{"formula": "monoclinic HfO2", "sg": "P21/c, monoclinic", "case": "Ta replacing Hf neighboring H at an interstitial site, in its lowest form at each charge", "xc": "DFT (r2SCAN)", "remark": "the pair may not be bound; not checked against measurements", "lowest diagonal component of the elastic dipole tensor in its principal axes, for charge state +2 and a Fermi level at the valence band edge (positive if it swells the crystal) [eV]": -9.0, "intermediate principal value of the elastic dipole tensor (positive = expansive) for charge state +2, Fermi level at the VBM [eV]": -2.0, "largest elastic dipole eigenvalue at charge +2, Fermi energy at the valence-band maximum (positive if the lattice expands) [eV]": 2.2}